| Formula | Case | Method | Remark | Result |
|---|---|---|---|---|
| diamond cubic Si | platinum–sulfur defect pair ($\mathrm{Pt_{Si}}$–$\mathrm{S_{Si}}$), charge 0, spin 1, about C3v symmetry, nucleus: Si with 4 Si at 2.35 to 2.36 Å, 5.81 Å from the atom with the most spin, mean of 3 alike | DFT-HSE06 | the ground state is unsure; sensitive to the k-mesh; the isotropic part lacks core polarization | isotropic ²⁹Si hyperfine coupling a -5.80 MHz; axial ²⁹Si hyperfine coupling b (A∥ = a + 2b) -0.50 MHz |
| a-InZnO (In:Zn = 1:5) | O atom (bonded to 4 Zn at 1.86 to 1.97 Å), defect-free, quenched sample 6 | HSE06 on r2SCAN geometries | such values missed their lab check; a learned potential made the glass | quadrupole coupling C_Q of ¹⁷O -2.02 MHz |